1. amorphous In-Zn oxide (In:Zn = 1:5), Zn atom (neighbours O at 1.92, 2.01 and 2.03 Å; H at 1.66 Å; nearest metal Zn at 2.94 Å; 1.66 Å from the defect) at interstitial H (charge -1; as H on metal; nearest metals Zn at 1.7 Å, Zn at 1.8 Å, Zn at 2.2 Å, Zn at 2.7 Å and Zn at 2.7 Å): HSE06 ΔSCF on r2SCAN geometries (remark: not checked against measurements; a learned potential made the glass; usually not the lowest form at this charge; without the cell's charged background, about 0.2 eV higher per unit of positive charge) E_B(Zn 2p) − ⟨E_B(Zn 2p, defect-free film)⟩ 0.01 eV
2. amorphous gallium-zinc oxide (1:5 Ga:Zn), Zn atom (with a share of the trapped electrons; neighbours O at 1.97, 2.02 and 2.02 Å; nearest metal Zn at 2.32 Å; 2.17 Å from the defect) at an O vacancy holding one H (charge -1; as H on metal; the missing O was bonded to 5 Zn; nearest metals Zn at 2.0 Å, Zn at 2.0 Å, Zn at 2.2 Å, Zn at 2.4 Å and Zn at 2.5 Å): HSE06 ΔSCF on r2SCAN geometries (remark: not checked against measurements; a learned potential made the glass; it may ionize in a larger cell; metals trap two of the electrons, and in HSE06 such forms are almost never as stable as charge +1; without the cell's charged background, about 0.2 eV higher per unit of positive charge) E_B(Zn 2p) − ⟨E_B(Zn 2p, defect-free film)⟩ -0.79 eV